Simulation summary

C12H10Br2CdN2O4 (P-1), on the lattice of C12H10Cl2CdN2O4 / HSE06+D3 / theoretical smallest direct gap 3.280 eV
C4H6O2 (#43) / HSE06+D3(BJ) / theoretical smallest direct gap 6.381 eV